Calculated properties

According to r²SCAN + a Boltzmann size-effect model, AlB2-type MgB2 (single-crystalline, (11-20) top surface, in-plane current with I ⟂ [0001], specularity parameter p = 0 at all surfaces) (remark: not checked against measurements; its bulk resistivity comes from a calculation that missed its lab check) has a thin-film resistivity at 295 K and 5 nm thickness of 13.3 μΩ cm, a thin-film resistivity at 295 K and 10 nm thickness of 10.3 μΩ cm and a thin-film resistivity at 295 K and 20 nm thickness of 8.47 μΩ cm.
According to B2GP-PLYP-D3(BJ)//ωB97X-D3(BJ), the gas-phase dissociative ionization e⁻ + MoCl(NCMe)2 → Mo(NCMe)2 + Cl⁺ + 2 e⁻ (NCMe: acetonitrile) (remark: not checked against measurements) has a thermodynamic threshold (T = 0 K) of 17.33 eV.
At the rev-vdW-DF2 level, SiO adsorbed on Si-terminated IrSi(011) (axes b < a < c) shows a closest O(ads)–Si(surf) contact of 1.71 Å, a closest Si(ads)–Ir(surf) contact of 2.37 Å, a shortest adsorbate-surface Si-Si bond length of 2.62 Å and a r(O–Si) within the adsorbate of 1.69 Å.
According to optB88-vdW//rev-vdW-DF2, the reaction Rh(hfac)(CO)2(g) + 2 CH3OH(g) → Rh(s) + 3/2 C2H2(g) + 6 CO(g) + 6 HF(g) (hfac: hexafluoroacetylacetonate) (remark: this method missed its lab check, putting depositions too far uphill) has an electronic energy change of the reaction, ΔE of 6.56 eV, a free energy change of the reaction at 200 °C, 1 bar of each gas of -1.84 eV, a free energy change of the reaction at 300 °C, 1 bar of each gas of -3.41 eV and a free energy change of the reaction at 400 °C, 1 bar of each gas of -4.99 eV.
According to LAK on r²SCAN geometries, an O atom (bonded to 4 Zn; 3.12 Å from the defect) at interstitial H (charge -1; as a hydroxyl; nearest metals Ga at 2.3 Å, Ga at 2.5 Å, Ga at 2.6 Å, Zn at 3.1 Å and Zn at 3.1 Å) in amorphous oxide of Ga and Zn in the atomic ratio 1:2 (remark: such values missed their lab check; a learned potential made the glass; metals trap two of the electrons, and in HSE06 such forms are almost never as stable as charge +1) has a ¹⁷O quadrupole coupling C_Q (eQV_zz/h) of 4.42 MHz.
According to PBE0-D3(BJ)//ωB97X-D3(BJ), the electron-induced dipolar dissociation of gaseous ZrHF2 into F⁻ and ZrHF⁺ (remark: not checked against measurements) has a thermodynamic threshold (T = 0 K) of 10.62 eV.
At the transition-state theory on r²SCAN+rVV10 level, one H2 molecule in AlN (amorphous) (at one supercell's bottleneck, ringed by 3 Al and 3 N atoms and centred 1.63 Å from the nearest atom of the empty host, with a closest H–N contact of 1.67 Å) (remark: not checked against measurements; a learned potential made the glass; for the intact gas, which may also react with the glass; uncertain by an order of magnitude or more; a real film may be far more permeable) shows a log10 of that cell's dilute-gas permeability in mol/(m s Pa) at 25 °C of -100.3, a log10 of that cell's dilute-gas permeability in mol/(m s Pa) at 200 °C of -68.3 and a log10 of that cell's dilute-gas permeability in mol/(m s Pa) at 400 °C of -52.2.
At the r²SCAN+rVV10 level, a shorted capacitor of wurtzite Al0.67Sc0.33N (0001) between N-ended WN(0001) electrodes (8 cation planes thick, ordered alloy with zigzag chains of the rarer cation, NiAs-type WN strained to fit the film, abrupt single-domain model, at the interface that the polarization points away from) (remark: not checked against measurements; an electrode reconstructed) shows a film–electrode spacing, measured from the outermost cations to the first electrode plane of 2.21 Å, a buckling of the first electrode layer of 0.15 Å, a Bader charge summed over the near half of the electrode, per interface area of -1.97 e/nm², an average atoms-in-molecules (AIM) charge q(N) of the film's outermost nitrogen of -1.58 e and a maximum protrusion of film nitrogen beyond the film's outermost cations of 0.75 Å.
According to r²SCAN+rVV10, a freestanding GaN thin film with (11-20) orientation and 10 cation layers derived from the wurtzite structure (P63mc) (before adsorption) (remark: not checked against measurements) has an interlayer separation Δz between cation planes 1 and 2 (plane 1 at the surface, two-face average) of 1.338 Å, an interlayer separation Δz between cation planes 2 and 3 (plane 1 at the surface, two-face average) of 1.657 Å, an interlayer separation Δz between cation planes 3 and 4 (plane 1 at the surface, two-face average) of 1.572 Å, an interlayer separation Δz between cation planes 4 and 5 (plane 1 at the surface, two-face average) of 1.598 Å and an interlayer separation Δz between cation planes 5 and 6 (plane 1 at the surface, two-face average) of 1.587 Å.
At the ωB97M-V//r²SCAN+rVV10 level, the reaction [C6H13S]* + Hf(NMe2)4 → NMe2* + [C6H13S]Hf(NMe2)3 (Hf(NMe2)4 = tetrakis(dimethylamido)hafnium) at a full inhibitor layer of hexanethiol (bound by HexSH + OH* → C6H13S* + H2O; 4.2 per nm²) on amorphous HfO2 with 6.7 OH per nm² (1.19 nm² cell) (remark: not checked against measurements; in the adsorbed product the ligand only bridges to the surface; one patch of a glass that a learned potential made) shows an energy change of reaction from isolated reactants to adsorbed products of 0.94 eV.
At the HSE06 on r²SCAN geometries level, an O vacancy (charge +1; the missing O was bonded to 2 In and 2 Ga; nearest metals Ga at 2.1 Å, In at 2.2 Å, In at 2.2 Å, Ga at 2.6 Å and Ga at 3.1 Å) in amorphous oxide of In and Ga in the atomic ratio 1:5 (remark: not checked against measurements; a learned potential made the glass; this form is never the stable one in HSE06) shows an overall ESR hyperfine broadening from In, Ga and H nuclei (standard deviation σ) of 255.0 mT, a standard deviation of the complete electron paramagnetic resonance line shape from hyperfine coupling to all indium, gallium and hydrogen nuclei but the single largest contributor of 138.5 mT and a spin-density participation ratio normalised to a cell of about 180 atoms of 0.060.
According to harmonic transition-state theory on RPBE//rev-vdW-DF2, the surface reaction CCHCHCHC_ads → CCHCCHC_ads + H_ads on single-crystal Ni(111) has a log10 kf(200 °C) in s⁻¹ of -3.4, a log10 kf(300 °C) in s⁻¹ of -0.6, a log10 kf(400 °C) in s⁻¹ of 1.4 and a log10 of the reverse rate constant in s⁻¹ at 300 °C, per site at unit coverages of 8.3.
At the r²SCAN+rVV10//rev-vdW-DF2 level, acac* + N2H4* → Hacac* + NH2NH* on Cu(111) (Hacac: acetylacetone (enol), acac: acetylacetonate) (remark: not checked against measurements) shows a reaction energy relative to isolated adsorbed species, without coadsorbate interactions of 0.09 eV.
According to RPBE at r²SCAN's lattice, the (C_Si + As_Si) complex in 4H-SiC (No. 186) (4H polytype, charge +1, C1 symmetry, local vibrational mode: the highest of 6 found about its light atoms, mostly of atoms other than the defect's C, in a phonon gap) (remark: its lab check passed, but had no case like this; the defect has a further local mode, which wasn't calculated) has a ν_harm of 715 1/cm.
According to ωB97X-D3(BJ), gaseous WH2Cl4 (name: tetrachlorodihydridotungsten) has a distance from the tungsten centre to a ligand hydrogen atom of 1.659 Å, a shortest central atom–ligand distance d(W–Cl) of 2.246 Å, a maximum centre-to-ligand W–Cl distance of 2.289 Å, a smallest chlorine–tungsten–chlorine angle of 93 °, a maximum Cl-W-Cl angle of 164 ° and a Cl-W-H bond angle (min.) of 81 °.
According to PBE0-D3(BJ)/SMD//B3LYP-D4, H3PO4 attack in water that cleaves the Si–N bond at the SiH-NH corner of a Si4(NH)6 cage (a model of silicon nitride with the other corners H-capped) (with 3 extra water molecules treated explicitly, 1 mol L⁻¹ etchant, direct pathway involving no adduct) (remark: this method missed its lab check) has a free energy of the pre-reaction complex with respect to the isolated reactants at 25 °C of -16.3 kJ/mol, a Gibbs free energy of the transition state (Si–O formation, Si–N cleavage, 3 H transfers) relative to the separated reactants at 25 °C of -2.1 kJ/mol and a Gibbs free energy change from the separated reactants to the product complex at 25 °C of -123.9 kJ/mol.
According to LC-ωPBE, Si_2O≡Si dangling bond near the Si(001)/Al2O3 interface (0.6 Å into the Si from interface 2, the lower (001) face of Si against Al2O3, total charge 0, reaction: Si• + H2 → Si-H + H) (remark: one path at one site in one model; the released atom ends up bonded, not free; the same calculation in HSE06 missed its lab check) has a forward activation energy of 0.93 eV.
According to binary-encounter-Bethe (BEB) theory on Hartree-Fock orbitals with an ωB97M-V threshold, gaseous HfCl3(NSi2H6) (name: trichloro(disilylamido)hafnium) (remark: not checked against measurements; Hartree-Fock's electronic state may differ from DFT's) has an electron collisional ionisation rate coefficient in a Maxwellian plasma with kT_e = 2 eV of 3e-16 m³/s, an electron collisional ionisation rate coefficient in a Maxwellian plasma with kT_e = 3 eV of 3.2e-15 m³/s, an electron collisional ionisation rate coefficient in a Maxwellian plasma with kT_e = 5 eV of 2.5e-14 m³/s and an electron collisional ionisation rate coefficient in a Maxwellian plasma with kT_e = 10 eV of 1.4e-13 m³/s.
At the ωB97M-V//ωB97X-D3(BJ) level, the reaction SrS(g) → Sr(g) + S(g) (remark: not checked against measurements) shows a ΔE_diss(0 K) of 3.37 eV.
According to ωB97M-V//ωB97X-D3(BJ), gaseous CHF2CHF (name: 1,2,2-trifluoroethyl radical) has an adiabatic ionisation potential (AIP) of 9.17 eV.
According to DFT (r2SCAN), an O atom (bonded to 1 In, 1 Ga and 1 Zn; 3.72 Å from the defect) at an O vacancy (charge +2; the missing O was bonded to 2 In and 2 Zn; nearest metals Zn at 1.8 Å, Zn at 2.1 Å, In at 2.3 Å, In at 2.7 Å and Ga at 3.3 Å) in amorphous indium gallium zinc oxide with an atomic ratio of In:Ga:Zn = 2:1:1 (remark: not checked against measurements; a learned potential made the glass; includes a lasting rearrangement of the glass; without the cell's charged background, about 0.2 eV higher per unit of positive charge; with the core hole its sign may differ) has an initial-state O 1s binding energy relative to the average for oxygen in the defect-free film of -0.27 eV and an O 1s binding energy shift without final-state effects, relative to the same atom in the absence of the defect of -0.20 eV.
At the DFT (r2SCAN) level, the N_i defect in cubic GaAs shows a Q_Bader(N), q = +1 of -1.52 e and a Q_Bader(N), q = -1 of -1.54 e.
At the LAK + Landauer transport level, fcc Cu(111) leads across roughly 20 Å of liquid-quenched TaN (lowest-energy of 3 small samples, listed bottom to top, close-packed rows parallel, both leads aligned) (remark: the same calculation in r2SCAN missed its lab check on sharp joins of pure metals; a learned potential made the glass) shows a RA product of 7.48 fΩ m², a mean electron reflection probability of 89.3 % and a Landauer conductance per unit area of 0.1194 ×10¹⁵ S/m².
According to BEEF-vdW on rescaled rev-vdW-DF2 geometries, a single bromine atom substituted into the ruthenium lattice 0.7 Å beneath the (10-10) face (optimized geometry has Br off its nominal site) (remark: the same calculation in rev-vdW-DF2 missed its lab check on pure metals) has a substitutional formation energy E_f (μ_Br from gaseous HBr minus 1/2 H2, μ_Ru from bulk solid Ru) of -0.57 eV and an energy of the impurity at this site relative to the same kind of site 4.6 Å deep (negative means more stable here) of -5.01 eV.
According to HSE06 on r²SCAN geometries, a recoiling N atom in Si3N4 (β-Si3N4 structure, on a threefold axis, bonded to 3 Si, 182-atom cell at 0 K, kicked about 3° off [-1010], 50° from pointing at a bonded neighbour, on a line that passes 1.3 Å from the Si atom 1.1 Å ahead, one trajectory after a recoil of 14.3 eV) (remark: not checked against measurements) has an excess energy of the relaxed damaged cell over the undamaged cell of 6.08 eV.
According to DFT (r2SCAN), off-center substitutional F at the Ru site in RuAl (No. 221) (remark: not checked against measurements) has a relative formation energy of F (most stable site = 0) under extreme Ru-rich conditions, at which a native defect forms at no energy cost of 0.00 eV, a relative formation energy of F (most stable site = 0) under extreme Al-rich conditions, at which a native defect forms at no energy cost of 0.00 eV and a formation energy relative to the most stable F site, at the midpoint of the chemical potential range of 0.00 eV.
At the transition-state theory on rev-vdW-DF2//r²SCAN+rVV10 level, the reaction MoF6 → MoF5* + F* on bare (0001) face of cobalt (0.84 nm² surface unit cell, gas-phase pressure of 10 Pa) (remark: this method missed its lab check on sticking probabilities; other bonds change too) shows a log10(k_rev/s⁻¹) at 250 °C of 4.8.
According to r²SCAN+rVV10, the reaction HfCp(OMe)3 → Hf(C5H5)(OMe)2* + OMe* (HfCp(OMe)3 = (cyclopentadienyl)trimethoxohafnium) on amorphous WO3 with 4.1 OH per nm² (a model of tungsten's native oxide) (1.46 nm² cell) (remark: this method missed its lab check on barriers; a lower path may exist; a structure isn't fully relaxed; one patch of a glass that a learned potential made; other bonds change too; the adsorbed molecule has a nearly broken bond) has an activation energy from the adsorbed state of 0.44 eV.
According to B2GP-PLYP-D3(BJ)//ωB97X-D3(BJ), the gas-phase dissociation Si(nPr)F2 → SiF2 + nPr (remark: not checked against measurements) has a ΔE_diss(0 K) of 1.64 eV.
At the r²SCAN+rVV10 level, the reaction GeH3* + H* → GeH2* + H2(g) (elimination from an adsorbed fragment; the group's H leaves with the other site's H) at neighbouring atoms of two dimers in one row (Si-GeH3 and Si-H) on otherwise H-covered Si(001)-2×1 (2.36 nm² cell) shows a ΔE_ZPE of activation of -0.11 eV and a ZPE contribution to the reaction energy, taken to the separated products of -0.15 eV.
According to DD-RSH-CAM, the In_Al defect in ScAl7N8 (No. 8) (alloy with ordered site occupancy, 2a crystallographic site with 4 adjacent nitrogen atoms, 1.91 Å away on average) (remark: a charge may not be stable) has an acceptor level (0/−) above Ev of 5.71 eV, an acceptor level (0/−) below Ec of 0.30 eV, a double acceptor level (−/2−) above Ev of 5.79 eV and a double acceptor level (−/2−) below Ec of 0.22 eV.
At the DFT-LDA level, wurtzite-type AlN with strontium substituted on 8.33% and zirconium on 8.33% of the cation sites (single-domain, fully relaxed Al40Sr4Zr4N48 supercell, one special quasi-random structure) (remark: the same calculation in r2SCAN+rVV10 missed its lab check) shows a piezoelectric strain constant d33 of 9.1 pm/V, a piezoelectric strain constant d31 of -3.9 pm/V, a piezoelectric strain constant d15 of -4.9 pm/V and a d33,f piezo coefficient of a clamped thin film (c-axis direction) of 5.88 pm/V.